We ran MACE-MPA-0 (machine-learned potential) on YCu [Cmcm, no. 63] and found that its volume is 21.9 Å³ per atom.